With r²SCAN+rVV10, we obtain for CsRb4CuP2 [P63/mmc] a quadrupole coupling size (Cu) of 58.5 MHz, a highest NQR line (Cu) of 29.2 MHz, a field gradient Vzz (P) of -0.23 ×10²¹ V/m² and a field gradient's asymmetry (P) of 0.00.